Q: What does r²SCAN on a learned potential's geometries give for an extra H atom in amorphous Ti42C17N41 (mean over cells) (remark: a learned potential made the glass)?
A: The mean jump distance along the easiest infinite diffusion path is 1.8 angstrom.